{"compound": "NbIr", "space_group": "Pmma", "system": "substitutional Hf impurity at the Nb site (site 1 of 2), 1 in every 12 substituted", "method": "r²SCAN", "density of states within about 0.4 eV of the Fermi energy [states/eV per atom]": 0.829}
{"compound": "Ag3SbS2Se2", "space_group": "C2", "system": "Te substituting for S, 1 in 8", "method": "GGA-PBEsol", "ΔE_sub [eV]": 0.36}
{"compound": "ordered InAs0.4Sb0.6", "space_group": "Imm2", "method": "r²SCAN", "a-axis lattice constant [Å]": 4.513, "b-axis lattice constant [Å]": 22.54, "length of lattice vector c [Å]": 6.370, "ρ_calc [g/cm3]": 5.581, "average nearest-neighbor distance ⟨d_NN⟩ [Å]": 2.709, "closest atom–atom distance [Å]": 2.649}
{"compound": "alpha-CuI2O6", "system": "substitutional S impurity at the O site (site 3 of 6), 1 in every 24 substituted", "method": "PBEsol+D3(BJ)", "remark": "doubtful: the run may have ended in a false, metastable or unconverged electronic or spin state", "net μ_spin per cell [μB]": 2, "maximum atom-resolved spin moment [μB]": 0.574}